1. alpha-aluminum oxide, pair made of substitutional F on the O site and substitutional Ca on the Al site, charge +1, spin 1/2, about C1 symmetry, nucleus: Al with 6 O at 1.85 to 1.97 Å, 1.87 Å from the atom with the most spin: DD-PBE0 on HSE06 geometries ²⁷Al quadrupolar coupling constant 1.24 MHz, spin density integrated over the atom's Voronoi cell -0.005 electrons